amorphous InGaZnO4 cooled from the melt at 3 K/ps, In atom (bonded to 5 O at 2.03 to 2.27 Å), quenched, defect-free, sample ID 5 by HSE06 on r²SCAN geometries (remark: such values missed their lab check, which had only other elements; a learned potential made the glass) => C_Q(¹¹⁵In) 164 MHz
In-Ga-Zn oxide (amorphous, 4:1:1 metal atomic ratio), In atom (bonded to 6 O; 2.23 Å from the defect) at an O vacancy (charge +2; the missing O was bonded to 3 In and 1 Ga; nearest metals In at 2.2 Å, In at 2.3 Å, In at 2.4 Å, Ga at 2.4 Å and In at 3.1 Å) by HSE06 on r²SCAN geometries (remark: such values missed their lab check, which had only other elements; a learned potential made the glass) => C_Q(¹¹⁵In) -239 MHz
In-Ga-Zn oxide (amorphous, 1:4:1 metal atomic ratio), In atom (with a share of the trapped electrons; neighbours O at 2.10, 2.14, 2.21 and 2.57 Å; nearest metal Ga at 2.67 Å; 1.56 Å from the defect) at an O vacancy holding one H (charge -1; as H on metal; the missing O was bonded to 1 In and 2 Ga; nearest metals Ga at 1.5 Å, In at 1.6 Å, Ga at 2.3 Å, Ga at 3.3 Å and Zn at 3.6 Å) by LAK on r²SCAN geometries (remark: such values missed their lab check, which had only other elements; a learned potential made the glass; metals trap two of the electrons, and in HSE06 such forms are almost never as stable as charge +1) => C_Q(¹¹⁵In) -306 MHz, quadrupolar asymmetry parameter ηQ 0.42
amorphous In-Ga-Zn oxide (In:Ga:Zn = 5:1:6), In atom (bonded to 4 O at 2.04 to 2.18 Å), defect-free, quenched sample 3 by HSE06 on r²SCAN geometries (remark: such values missed their lab check, which had only other elements; a learned potential made the glass) => C_Q(¹¹⁵In) 360 MHz
In-Ga-Zn oxide (amorphous, 3:1:2 metal atomic ratio), In atom (bonded to 5 O at 2.09 to 2.19 Å), quenched, defect-free, sample ID 7 by r²SCAN with semicore states (remark: such values missed their lab check, which had only other elements; a learned potential made the glass) => C_Q(¹¹⁵In) -191 MHz
In2O3 (amorphous), In atom (bonded to 6 O; 3.76 Å from the defect) at interstitial H (charge -1; as a hydroxyl; nearest metals In at 2.6 Å, In at 2.6 Å, In at 2.8 Å, In at 2.9 Å and In at 3.0 Å) by HSE06 on r²SCAN geometries (remark: such values missed their lab check, which had only other elements; a learned potential made the glass; it may ionize in a larger cell; metals trap two of the electrons, and in HSE06 such forms are almost never as stable as charge +1; includes a lasting rearrangement of the glass) => C_Q(¹¹⁵In) 227 MHz
In-Ga-Zn oxide (amorphous, 10:1:1 metal atomic ratio), In atom (neighbours O at 2.01, 2.04, 2.11, 2.37 and 2.40 Å; nearest metal In at 3.06 Å; 2.48 Å from the defect) at an O vacancy (charge +2; the missing O was bonded to 3 In; nearest metals In at 2.3 Å, In at 2.5 Å, In at 3.0 Å, In at 3.2 Å and In at 3.5 Å) by LAK on r²SCAN geometries (remark: such values missed their lab check, which had only other elements; a learned potential made the glass) => C_Q(¹¹⁵In) -402 MHz, quadrupolar asymmetry parameter ηQ 0.29
amorphous InZnO_x (In/Zn = 1/1), In atom (with a share of the trapped electrons; neighbours O at 2.09, 2.10, 2.14 and 2.19 Å; nearest metal In at 2.95 Å; 3.92 Å from the defect) at interstitial H (charge -1; as a hydroxyl; nearest metals In at 2.6 Å, In at 2.6 Å, Zn at 2.7 Å, In at 2.7 Å and In at 2.9 Å) by LAK on r²SCAN geometries (remark: such values missed their lab check, which had only other elements; a learned potential made the glass; it may ionize in a larger cell; metals trap two of the electrons, and in HSE06 such forms are almost never as stable as charge +1) => C_Q(¹¹⁵In) 258 MHz, quadrupolar asymmetry parameter ηQ 0.77